Computed values

Calculations on a surface Al atom (bonded to F and 3 N; 1.7 Å below the adsorbate-free surface's top heavy atom; one of 3 alike) beside intact adsorbed ZnEt2 on AlN(0001) slab with three F adatoms per four first-layer Al atoms (at a coverage of 1.00/nm²) with PBEsol ΔSCF on r2SCAN+rVV10 geometries (remark: its lab check passed, but had no case like this; the slab has an unscreened polarization field; the slab's own field lowers the top's lines by roughly 0.55 eV against the substrate's; its calibration, in a metal, may not carry over; at best metastable, as a reacted form is lower; a bond of the surface opens) yield a core-level Al 2p3/2 binding energy (from the vacuum level of the adsorbate-free surface, calibrated to one measured line) of 79.54 eV.

With RPBE ΔSCF on r2SCAN+rVV10 geometries, we obtain for a surface Al atom (bonded to 9 Al, and to Si of the adsorbate; 0.2 Å above the adsorbate-free surface's top heavy atom) beside intact adsorbed SiHCl3 on pristine Al(111) (at a coverage of 0.91/nm²) (remark: its lab check passed, but had no case like this; partly dissociated, with a bond stretched by over 18%; at best metastable, as a reacted form is lower) a core-level Al 2p3/2 binding energy (from the Fermi level, calibrated to one measured line) of 72.63 eV and a core-level Al 2p3/2 binding-energy shift (relative to the substrate's own line) of -0.01 eV.